Simulation summary

* GeAsSe (Pnna), biaxially strained by +1.5% in the (001) plane: r2SCAN+D3(BJ) ΔE vs. the undeformed cell 3.448 meV/atom, avg. in-plane stress (+ = tension) 1.400 GPa
* ZrW (Fd$\bar{3}$m): DFT (PBEsol) density of electronic states g(E) within roughly 0.2 eV on either side of the Fermi level 1.185 states/eV per atom, average band velocity magnitude at E$_{F}$ 5.191 10⁵ m/s
* CsKAsH (P3m1), using the CsKPH cell parameters: MACE-MPA-0 (machine-learned potential) (remark: without LO-TO splitting) highest optical phonon frequency at Γ 1895 1/cm
* MgZnSiO$_{4}$ (Imma): HSE06 hybrid DFT computed lowest direct band-gap energy E$_{dir}$ 4.946 eV
* Pb$_{5}$HgSe$_{6}$ (C2/m): HISS+SOC computed bandgap 0.62 eV
* Cd3Zn2S5 (R3m): PET-MAD-S 1.6 (machine-learned potential) direction-averaged lattice contribution to the thermal conductivity at 300 K 5.727 W/m·K, lattice thermal conductivity perpendicular to the c axis at 300 K 6.436 W/m·K, phonon thermal conductivity along the c-axis at 300 K 4.309 W/m·K, average lattice thermal conductivity of the isotopically pure crystal at 300 K 5.894 W/m·K
* Mo$_{2}$Si (I4/mcm): PBEsol+DMFT largest lasting magnetic moment of any d shell in the paramagnetic regime 0.093 μ_B, largest equal-time local magnetic moment of any d shell 1.763 μ_B, quasiparticle mass renormalisation 1.117
* Mg$_{3}$GeSe$_{4}$ (I$\bar{4}$2m): DFT (PBEsol) volume per atom 27.3 Å³/atom
* ZrTiAl$_{6}$ (P$\bar{6}$m2): LDA (VWN) density of electronic states g(E) within roughly 0.2 eV on either side of the Fermi level 0.621 states/eV per atom
* Pb$_{4}$CdS$_{3}$Se$_{2}$ (I4mm): DFT (PBEsol) G$_{H}$ 25.71 GPa, Young's modulus (Voigt–Reuss–Hill average) 66.93 GPa, C$_{11}$ 93.13 GPa, C$_{12}$ 55.50 GPa, C$_{13}$ 19.51 GPa, C$_{33}$ 131.4 GPa
* Sr2ZrTiO6 (C2/m), +0.8% biaxial strain in the (001) plane: HSE06 hybrid DFT computed lowest direct band-gap energy E$_{dir}$ 4.180 eV
* Cd3Sc3Sb3SeS2 (Cm): HSE06 hybrid DFT formation energy -0.76 eV/atom
* ScSbO$_{3}$ (R3m), using the InSbO$_{3}$ cell parameters: LAK computed lowest direct band-gap energy E$_{dir}$ 4.100 eV
* Pb$_{3}$MgSe$_{2}$Te$_{2}$ (R3m): DFT-LDA computed lowest direct band-gap energy E$_{dir}$ 0.488 eV
* Sr$_{2}$ZrMnO$_{6}$ (Fm$\bar{3}$m): DFT (PBEsol) (remark: not the ground state) volume per atom 12.2 Å³/atom
* ScGaN$_{2}$ (P2/m), biaxially strained by -1.2% in the (100) plane: r2SCAN meta-GGA frequency of the lowest Γ-point optical mode (negative values denote imaginary frequencies) 96.40 1/cm